DFT results

- Bi2Al4O9 (100) covered by CaSe (100): r2SCAN+rVV10 work of separation 0.165 J/m², shortest distance across 3.32 Å, interface dipole -0.237 eV
- Ba2CaWO6 (112) covered by BaSnO3 (110), coincidence cell 3: r2SCAN+rVV10 work of separation 2.91 J/m², shortest distance across 1.99 Å, interface dipole 0.569 eV
- hexagonal BN (0001) covered by AuSn4 (001): r2SCAN+rVV10 (remark: this method failed a lab check: work of separation) work of separation 0.263 J/m²
- Mo3B2 (201) covered by TaS2 (0001): r2SCAN+rVV10 work of separation 1.84 J/m², shortest distance across 1.91 Å, contact potential 1.32 eV
- AlGaN2 (100) [wurtzite (11-20)] covered by PdCoO2 (0001): r2SCAN+rVV10 (remark: this method failed a lab check: work of separation) work of separation 3.49 J/m²
- Ca4Al6O13 (100) covered by TiB2 (10-12): r2SCAN+rVV10 (remark: this method failed a lab check: work of separation) work of separation 1.89 J/m²
- CsPbF3 (100) covered by CaO (100): r2SCAN+rVV10 work of separation 0.792 J/m², shortest distance across 2.30 Å, interface dipole -0.604 eV
- AgI (110) covered by CaTe (100): r2SCAN+rVV10 work of separation 0.456 J/m², shortest distance across 2.75 Å, interface dipole -0.899 eV